Simulation summary

Task: estimate the DFT (r2SCAN) result for a Sb_Y center in C-type Y₂O₃ (on the Y site with 6 O neighbours at a mean 2.28 Å, net spin 0 μB at charge 0 and 1 μB at charge -1, in a metastable form at charge -1) (remark: one charge is never the lowest (negative U); the host also self-traps holes; such values missed their lab check).
Answer: emission width at 0 K (hole capture at charge -1) 0.47 eV

Q: What does hybrid DFT (HSE06) give for Va_C–Al_Si in 4H-SiC (on the hexagonal site of C and the quasi-cubic site of Si, net spin 1 μB at charge 0 and 0 μB at charge -1) (remark: the spin is unsure; such values missed their lab check)?
A: The emission width at 0 K (hole capture at charge -1) is 0.41 eV.

Task: estimate the DD-r2SCAN result for interstitial Mo in zinc-blende GaAs (F-43m) (net spin 1 μB at charge +1 and 0 μB at charge 0) (remark: such values missed their lab check).
Answer: emission width at 0 K (electron capture at charge +1) 0.12 eV and emission width at 0 K (hole capture at charge 0) 0.12 eV

Q: What does HISS give for C on O's site in hexagonal La2O3 (P-3m1) (net spin 0 μB at charge +4 and 1 μB at charge +3, in a metastable form at charge +3) (remark: it has rearranged away from the named sites; one charge is never the lowest (negative U); the host also self-traps holes; such values missed their lab check)?
A: The emission width at 0 K (hole capture at charge +3) is 0.60 eV.

Task: estimate the DD-r2SCAN result for a Va_Ga center in zinc blende GaSb (F4̄3m, #216) (net spin 1 μB at charge -2 and 0 μB at charge -3) (remark: depends on the cell's size; such values missed their lab check).
Answer: emission width at 0 K (electron capture at charge -2) 0.07 eV and emission width at 0 K (hole capture at charge -3) 0.05 eV

Task: estimate the hybrid DFT (HSE06) result for an Au_Mg center in B1 MgO (net spin 2 μB at charge +1 and 1 μB at charge 0) (remark: the spin is unsure; such values missed their lab check).
Answer: emission width at 0 K (hole capture at charge 0) 0.66 eV

Q: What does DD-r2SCAN give for Sn_Si–S_O in low quartz (SiO₂) (net spin 1 μB at charge +3 and 0 μB at charge +2, in a metastable form at charge +3) (remark: it has rearranged away from the named sites; one charge is never the lowest (negative U); an unsure charge correction; such values missed their lab check)?
A: The emission width at 0 K (electron capture at charge +3) is 0.61 eV.

Task: estimate the HISS result for Li_Ga–Al_Ga in wurtzite GaN (P6₃mc, #186) (net spin 2 μB at charge 0 and 1 μB at charge -1) (remark: such values missed their lab check).
Answer: emission width at 0 K (electron capture at charge 0) 0.48 eV